Simulation summary

| formula | case | functional | remark | harmonic wavenumber [cm-1] |
|---|---|---|---|---|
| 2H-tungsten disulfide | hydrogen interstitial adjacent to a vacancy on the sulfur sublattice, 2H polytype, at the measured lattice, charge -1, C3v symmetry, local vibrational mode: the highest of 2 | HSE06 | the ground state's spin is unsure | 1198 |